Calculations on a surface Hf atom (bonded to 4 F and 4 O; 2.3 Å below the adsorbate-free surface's top heavy atom) beside intact adsorbed iPrOH on fluorinated monoclinic HfO2(-111), with 18.3 F per nm² (coverage 0.76 per nm²) with PBEsol ΔSCF on r2SCAN+rVV10 geometries (remark: its lab check passed, but had no case like this; the surface is metastable, as it has a lower form; a bond of the surface opens; less sure for a transition metal in a compound) yield a Hf 4f7/2 binding energy shift relative to the substrate peak of 0.99 eV.
Calculations on TiSi2-type titanium digermanide ((001) surface on top, [110] current flow, single-crystal, purely diffuse surfaces, axes labelled a shortest, c longest) with r2SCAN + a Boltzmann size-effect model (remark: not checked against measurements; its bulk resistivity comes from a calculation that missed its lab check) yield a line resistivity at 295 K (5 nm CD, aspect ratio 1) of 38.6 μΩ-cm, a line resistivity at 295 K (10 nm CD, aspect ratio 1) of 26.4 μΩ-cm and a line resistivity at 295 K (20 nm CD, aspect ratio 1) of 20.2 μΩ-cm.
With HSE06 hybrid DFT, we obtain for a W atom occupying a Hf lattice site (W(Hf)) in ordered Hf0.5Zr0.5O2 in Pc, No. 7 (total magnetic moment 1 μB for q = -3 and 0 μB for q = -4) (remark: such energies were too low in their lab check) a vertical optical ionization energy, electron to the conduction band, initial charge state -4 of 1.43 eV.
Calculations on an O atom (bonded to 3 In and 1 Zn; 2.57 Å from the defect) at interstitial H (charge -1; as H on metal; nearest metals Ga at 1.6 Å, Zn at 1.8 Å, Ga at 2.9 Å, In at 3.0 Å and Ga at 3.2 Å) in amorphous InGaZnO4 with r2SCAN meta-GGA (remark: such values missed their lab check; a learned potential made the glass; usually not the lowest form at this charge) yield a ¹⁷O quadrupole coupling constant (C_Q) of -2.10 MHz and an electric field gradient asymmetry parameter of 0.77.
Calculations on a van der Waals stack of 5 WSe2 sheets in the order AbA, CaC, AcA, CaC, AbA (stacking listed bottom to top, anions in uppercase) with HSE06 on r2SCAN+rVV10 geometries (remark: not checked against measurements) yield a computed band gap of 1.62 eV.
Calculations on an O vacancy with extra H and F, near the a-Al2O3/a-InGaZnO4 interface (d_int = 0.7 Å (in a-InGaZnO4, from interface #2)) with HSE06 hybrid DFT (remark: one site in one model; one charge is only metastable; the glass itself may hold the carrier; an unsure charge correction; this method missed its lab check) yield an ε(+2/0) − E_VBM, a-InGaZnO4 of 3.54 eV.
Calculations on fcc Rh(110) with an O coverage of 16.3 atoms/nm², randomly deposited and annealed (2-sample average, 123 Å² lateral cell) with LAK + Boltzmann transport (remark: the same calculation in r2SCAN missed its lab check; a lower electronic state was found but not used) yield a 1 - p (0 for a specular surface) of 0.913, a ⟨Δρ·d⟩ per surface, average over current directions, thick film of 5.43 μΩ cm nm, a one surface's contribution to (ρ − ρ_0)d in a thick film with current along [1-10] of 4.27 μΩ cm nm and a one surface's contribution to (ρ − ρ_0)d in a thick film with current along [001] of 6.58 μΩ cm nm.
With ωB97M-V//PBE0-D3(BJ), we obtain for the gas-phase reaction ZnI2 + H2S → ZnI(SH) + HI (remark: not checked against measurements) a ΔrH(298 K) of 55.3 kJ/mol, a reaction Gibbs free energy at 298 K and 1 bar of 51 kJ/mol, a reaction Gibbs free energy at 500 K and 1 bar of 48 kJ/mol and a reaction Gibbs free energy at 700 K and 1 bar of 44 kJ/mol.
With transition-state theory with Eckart tunneling on CCSD(T)//ωB97X-D3(BJ), we obtain for the gas-phase reaction between BBr3 and SiCl3 yielding BBr2 and SiBrCl3 by abstraction (remark: this method's rates of abstraction were about tenfold off measurements; its basis overbinds saddles with such heavy atoms, so the barrier is probably too low) a log10 k_HPL at 100 °C (k in cm³/molecule/s) of -22.0, a log10 k_HPL at 200 °C (k in cm³/molecule/s) of -20.6, a log10 k_HPL at 300 °C (k in cm³/molecule/s) of -19.6 and a log10 k_HPL at 400 °C (k in cm³/molecule/s) of -18.9.
With PBEsol on HSE06 geometries, we obtain for a pair made of a B substitutional and the Cr interstitial (B(Si)–Cr(i)) in diamond cubic silicon in Fd-3m, No. 227 (charge +1, spin 2, about Cs symmetry, nucleus: Si with 4 Si at 2.36 to 2.42 Å and 1 Cr at 2.82 Å, 2.82 Å from the atom with the most spin, mean of 2 alike) a Voronoi spin population of the atom of 0.062 electrons.
With RPBE, we obtain for LiTaO3 in R3c (LiNbO3-type structure, in compression along [10-10], other stresses relaxed) (remark: the structure may change to another form before the highest stress; past the first instability in r2SCAN) a compressive true stress σ_true at 21% compressive strain of 50.4 GPa.
With transition-state theory on optB88-vdW//r2SCAN+rVV10 (no better than guessing on published processes), we obtain for the initial uptake of tetrakis(tert-butoxo)hafnium after the inhibitor (dimethylamino)trimethylsilane (100 Pa; a layer with a one-molecule gap in each cell wherever it stays) on bare Cu(111) versus amorphous HfO2 with 6.7 OH per nm² (precursor at 10 Pa) (remark: r2SCAN+rVV10 missed its lab check on sticking probabilities; first steps on ideal surfaces, not a film's selectivity; one patch of a glass that a learned potential made; the limits are for a further step that takes 1 s or no time; this approach missed its lab check on selectivity; uptake on HfO2 is rough) a lower limit of log10 of the uptake-rate ratio Cu(111)/HfO2 at 150 °C of -0.5, a lower limit of log10 of the uptake-rate ratio Cu(111)/HfO2 at 250 °C of 5.8, an upper limit of the log10 uptake-rate ratio Cu(111)/HfO2 at 150 °C of 9.0 and an upper limit of the log10 uptake-rate ratio Cu(111)/HfO2 at 250 °C of 8.8.
Calculations on an O atom (of a hydroxyl; neighbours Zn at 1.96 Å (which has 4 O), Zn at 2.03 Å (5 O), Zn at 2.07 Å (5 O); H at 1.017 Å; 1.02 Å from the defect) at interstitial H (charge +1; as a hydroxyl; nearest metals Zn at 2.2 Å, Zn at 2.4 Å, Zn at 2.5 Å, In at 2.6 Å and In at 2.7 Å) in indium zinc oxide (amorphous, 1 In per 1 Zn) (smeared by 1 eV, energy axis anchored to the peak position measured for ZnO) with r2SCAN with a full core hole (remark: such values missed their lab check; a learned potential made the glass; includes a lasting rearrangement of the glass) yield an O K-edge onset energy (σ = 0.25 Mb) of 533.60 eV, a center of mass of the O K-edge XAS spectrum between 528 and 548 eV of 539.60 eV, an O K-edge NEXAFS peak position (1st of 3) of 536.2 eV, an O K-edge absorption peak energy (2nd of 3 peaks) of 538.7 eV and an O K-edge photoabsorption peak location (no. 3 of 3) of 540.0 eV.
Calculations on an unsupported (10-10) slab of corundum-type α-Al2O3 (space group R-3c) containing 8 cation layers (hkl relative to a 4.8 Å × 4.8 Å × 13.0 Å cell, unpassivated) with r2SCAN+rVV10 (remark: not checked against measurements) yield a surface stress f along the 4.75 Å cell axis (f > 0 for tension) of 2.79 N/m, a tension-positive surface stress at right angles to the cell's 4.75 Å side of 4.66 N/m and an unsigned shear surface stress along the cell's 4.75 Å side of 0.00 N/m.
With r2SCAN meta-GGA, we obtain for Si3Ge (P-4m2) with Ga on 4.17% of the Si sites (1.5×10²¹ cm⁻³) (ordered alloy, periodic array of neutral dopants, site beside 2 Si and 2 Ge, at the undoped r2SCAN lattice, site symmetry mm2, no spin-orbit coupling) (remark: the same calculation in HSE06 missed its lab check; another form is close in energy, and other methods may prefer it) a computed dopant-induced band-gap change ΔE_g between host-derived band edges of -0.092 eV.
With r2SCAN+rVV10, we obtain for Br/V_C-graphene (one Br atom, single vacancy, free-standing sheet) (transition-state structure for through-plane transport) a net magnetic moment of 1 μB.